DFT results

r2SCAN+rVV10 run on Mg₃Te₂Se (space group #9) finished: bulk modulus K = 42 GPa
r2SCAN+U run on Fe₃SrCsO₆ (space group #4) finished: bulk modulus K = 60 GPa
r²SCAN run on Cu₃SrBa₂O₇ (space group #47) finished: bulk modulus K = 117 GPa
r²SCAN run on NiFe₇Ta₃Sc (space group #156) finished: bulk modulus K = 172 GPa